Computed values

Q: What does r2SCAN give for O interstitial near the amorphous SiO₂/amorphous InGaZnO₄ interface (3.7 Å inside a-InGaZnO₄ from interface 1, coordinated by 1 O (q = +2) or by 2 Ga and 1 In (q = -2)) (remark: one site in one model; one charge is only metastable; the glass itself may hold the carrier; includes a wider rearrangement of the stack; not converged with the cell's size; its depth differs with its charge; the same calculation in HSE06 missed its lab check)?
A: The thermodynamic transition level ε(+2/+1) relative to the valence band maximum of amorphous InGaZnO₄ is -0.46 eV.